1. rhombohedral LaAlO3, substitutional Sr impurity at the La site, spin-polarized, total moment 2 μB at charge state +1 and 1 μB at charge state 0: HISS (remark: such values missed their lab check) ħω_eff, charge state q = +1, along the +1/0 configuration coordinate 28 meV, Franck–Condon energy E_FC in final charge state 0, from the ground-state geometry of initial charge state +1 1.30 eV, HR factor, q = 0, starting at the q = +1 geometry 36, ħω_eff, charge state q = 0, along the +1/0 configuration coordinate 31 meV, emission FWHM at 0 K for electron capture in charge state +1 0.56 eV
2. diamond-cubic Ge, N at a substitutional site paired with Sn at a substitutional site, charge-state-specific ground-state geometry: DD-r2SCAN lowest principal value of the elastic dipole tensor for q = -1, E_F = E_VBM (positive = expansive) -10.6 eV, middle eigenvalue of the elastic dipole tensor, charge state -1, E_F at the valence band maximum (positive for lattice expansion) -9.6 eV, highest elastic dipole principal value for the defect with charge -1, Fermi level at the top of the valence band (expansion positive) 7.6 eV
3. bare TiO2-terminated tetragonal SrTiO3(001) after adsorption of 0.8 HBr per nm², in-plane supercell area: 1.21 nm2: r2SCAN+rVV10 mean Bader charge of added H bonded to 1 O 0.59 e, average H–O bond length of added H bonded to 1 O 0.969 Å
4. m-HfO2, interstitial Fe, charge-state-specific ground-state geometry: HSE06 hybrid DFT (remark: the supercell may bias an open shell's anisotropy; not checked against measurements) variation in defect formation energy with Fermi level at the top of the valence band, charge state +3, isotropic volume change of -1.5% 126 meV, variation in defect formation energy with Fermi level at the top of the valence band, charge state +3, isotropic volume change of +1.5% -174 meV, formation enthalpy change of the defect in charge state +3 with -2% equibiaxial strain in the (001) plane, Fermi energy at the valence-band edge 166 meV, formation enthalpy change of the defect in charge state +3 with +2% equibiaxial strain in the (001) plane, Fermi energy at the valence-band edge -314 meV, formation energy change ΔE_form at the VBM for defect charge +3 (uniaxial stress ∥ [100], -1% strain) -9 meV, formation energy change ΔE_form at the VBM for defect charge +3 (uniaxial stress ∥ [100], +1% strain) -6 meV
5. wurtzite GaN (P63mc), interstitial Ni, neutral: DFT (PBEsol) (remark: rough, as an atom is too loosely held to be harmonic) Ni–N stretching force constant for the 2 nearest N atoms among the neighbors of Ni and of its initial site 10.6 eV/Å², Ni–Ga stretching force constant for the nearest Ga among the neighbors of Ni and of its initial site 16.1 eV/Å², longitudinal spring constant between nickel and its 3rd nearest nitrogen atom among the neighbors of its relaxed and initial positions 2.4 eV/Å², longitudinal force constant between Ni and each of the 2nd to 3rd nearest Ga atoms neighboring it or its starting site 6.3 eV/Å², stretching constant k(Ni–Ga) for the 4th–5th nearest Ga among atoms neighboring Ni or its starting site 3.1 eV/Å²
6. gas-phase reaction PtCl → Pt + Cl: a collision-limit estimate on CCSD(T)//PBE0-D3(BJ) (remark: not checked against measurements; spin-orbit coupling is treated only roughly; a ground state's spin is unsure; the program warned about an electronic state) log₁₀ of the upper-bound high-pressure-limit rate coefficient in s⁻¹ at 200 °C -16.9, log₁₀ of the upper-bound high-pressure-limit rate coefficient in s⁻¹ at 300 °C -11.3, log₁₀ of the upper-bound high-pressure-limit rate coefficient in s⁻¹ at 400 °C -7.4
7. [Co(C2H5O7P2)(H2O)3]⁰(aq), octahedral, quintet, ligand bound by 1 alcohol O and 2 phosphoryl O, protonated at phosphoryl O ×2; ligand, in any protonation state: 1-hydroxyethane-1,1-diphosphonate: ωB97M-V/SMD//B3LYP-D4 with no outer waters (remark: a ligand is largely a radical, so the oxidation state is only formal) Co–O Wiberg bond order to the ligand's alcohol group 0.20, smallest Wiberg bond order of the Co–O–P bonds to the ligand 0.17, WBI_max(Co–O_P), ligand phosphoryl O 0.18, Wiberg index of the cobalt–water bond 0.16
8. amorphous Si:H at 10 at.% H concentration (cell composition H12Si108), reaction Si-Si + H2S → Si-SH + H-Si of one molecule with one Si-Si bond, Si bonded to 4 Si is attacked and Si bonded to 4 Si leaves, its back bonds at 99°, 104° and 119° to the one 2.35 Å bond chosen for a low TS: r2SCAN on r2SCAN+rVV10 geometries (remark: barely checked against measurements; a learned potential made the glass; some cells of the glass have a lower form; probably about 0.2 eV too low, to judge by coupled cluster on molecules; the highest of 2 saddles) E_TS (vs. free gas + empty glass) 0.79 eV